First-principles data

reaction Al(CH3)2* + RuCl4* → Al(CH3)2Cl* + RuCl3* on the Al-terminated RuAl(100) surface by rev-vdW-DF2 → Ru-Cl distance in the transition state (breaking bond) 2.71 Å, Al-Cl distance in the transition state (forming bond) 2.71 Å, magnitude of the transition state's imaginary frequency (rigid slab) 170 cm-1, net Bader charge on the adsorbate in the transition state -2.63 e, zero-point correction to the forward barrier -0.02 eV
conversion of RuCl4* + SiH3* to RuCl3* + SiH3Cl* on the Ru/Si-terminated (110) slab of RuSi in its CsCl-type phase by rev-vdW-DF2 (remark: the saddle is only one stage's, and another may be higher; DFT didn't follow the whole path) → Ru-Cl distance in the transition state (breaking bond) 3.33 Å, Cl-Si distance in the transition state (forming bond) 2.11 Å, magnitude of the transition state's imaginary frequency (rigid slab) 69 cm-1, net Bader charge on the adsorbate in the transition state -0.83 e, zero-point correction to the forward barrier -0.02 eV